Within r2SCAN meta-GGA, vacancy-assisted Be migration in orthorhombic RhSi (rhodium silicide) (Pnma) (Si sublattice, paired with V_Si, lattice parameters b < a < c) (remark: not checked against measurements; activation energies built on it missed their lab check) is found to have an activation energy for migration in the [010] direction of 0.79 eV, an upper bound on the barrier to 3D long-range migration, Em of 1.68 eV and an E_saddle,max (solute hops) − E_min (solute–vacancy pair) of 0.79 eV.
An In atom (bonded to 5 O; 2.53 Å from the defect) at an O vacancy (charge +2; the missing O was bonded to 3 In; nearest metals In at 2.1 Å, In at 2.5 Å, In at 2.8 Å, Zn at 3.0 Å and Zn at 3.3 Å) in amorphous In-Zn-O with In:Zn = 2:1 was studied in HSE06 on r2SCAN geometries (remark: such values missed their lab check, which had only other elements; a learned potential made the glass; includes a lasting rearrangement of the glass), where its C_Q (e²qQ/h) of ¹¹⁵In equals 172 MHz.
Within DD-PBE0 on HSE06 geometries, the Hf(Ge)–Hf(Ge) complex in α-quartz germania (charge +1, spin 1/2, about C1 symmetry, nucleus: Ge with 4 O at 1.73 to 1.74 Å, 3.36 Å from the atom with the most spin) (remark: a lower, rearranged state exists; the isotropic part lacks core polarization) is found to have an isotropic hyperfine coupling A_iso of the ⁷³Ge nucleus of 0.58 MHz and a ⁷³Ge axial hyperfine parameter b (defined by A∥ = a + 2b) of -0.07 MHz.
Ge on La's site next to Ge on La's site in hexagonal La2O3 (P-3m1) (charge 0, atom: Ge with 3 O at 1.91 to 2.07 Å, part of the defect) was studied in r2SCAN meta-GGA, where its ground-state Bader charge of Ge equals 1.26 e.
In migration by the vacancy mechanism in RuAl (Pm-3m) (on Ru's site, paired with a vacancy of Ru) was studied in r2SCAN meta-GGA (remark: not checked against measurements), where its impurity–vacancy binding energy (positive if attractive) equals 0.24 eV.
Within r2SCAN meta-GGA, an In atom (bonded to 5 O; to 6 O without the defect; 3.77 Å from the defect) at interstitial H (charge -1; as a hydroxyl; nearest metals Zn at 2.2 Å, Zn at 2.4 Å, Zn at 2.5 Å, In at 2.7 Å and In at 2.7 Å) in amorphous In-Zn-O with In:Zn = 1:2 (remark: not checked against measurements; a learned potential made the glass; metals trap two of the electrons, and in HSE06 such forms are almost never as stable as charge +1; includes a lasting rearrangement of the glass; without the cell's charged background, about 0.2 eV higher per unit of positive charge; with the core hole its sign may differ) is found to have a ΔEB(In 1s, initial state) with respect to the pristine-film In average of 0.34 eV and a defect-induced initial-state shift in the In 1s binding energy of the same atom of 0.45 eV.
Within G₀W₀@r2SCAN + r2SCAN+rVV10 relaxation energies, the As(i) defect in tetragonal ZnMgSe2 (P-4m2) (ordered alloy) (remark: a lower state may be missing; the guest may have taken a host atom's site; an unsure finite-size correction; a charge may not be stable; the host's gap may be too narrow; not converged with the cell's size; not checked against measurements) is found to have a transition level ε(+2/+3) measured from the VBM of 0.79 eV.
Within r2SCAN meta-GGA, a free-standing (110) nanofilm (thickness 1.21 nm) of cubic Rh (rhodium metal) (Fm-3m) (slab of 9 atomic layers, ordered F adlayer (9.8 atoms/nm²) on the top surface) (remark: magnetic here, unlike the bulk, perhaps spuriously) is found to have an adsorption height of F relative to the highest film atom of 1.57 Å and a minimum distance between adsorbed F and its nearest Rh neighbor of 2.07 Å.